When terbium tetraboride (TbB4) (space group P4/mbm) is calculated with DFT-r2SCAN (remark: metallic, and in good metals electrons carry most of the heat), the ratio of bulk to shear moduli (K/G) is 1.21, the P-wave velocity VP is 7.70 km s⁻¹, the transverse elastic wave velocity vt is 4.83 km s⁻¹, the average elastic wave velocity vm is 5.31 km s⁻¹, the Debye temperature TD is 730 K and the amorphous limit of the lattice thermal conductivity is 2.1 W m-1 K-1.